Simulation summary

Calculations on the reaction Ti-O + NH3 → Ti-NH2 + H-O of one molecule with one Ti-O bond in amorphous phase of TiO₂ (representative scissile bond of 1.92 Å, attacked Ti center 6-fold coordinated by O, departing O 3-fold by Ti, angled 97° and 155° from that bond) with PBE0-D3(BJ) on r²SCAN+rVV10 geometries (remark: the same calculation in r2SCAN+rVV10 missed its lab check on reaction energies; a learned potential made the glass; other bonds change too; the search is unsure in glasses with a metal; the attacked bond doesn't fully break) yield a reaction energy relative to the gas-phase molecule and the pristine glass (negative = exothermic) of 1.05 eV.